{"formula": "PdAl3", "sg": "No. 11", "xc": "OFR2", "V/N [Å^3/atom]": 15.2}
{"formula": "LiTaO3", "sg": "C2/m", "xc": "r²SCAN", "remark": "without LO-TO splitting", "ω_max(Γ) [cm-1]": 903}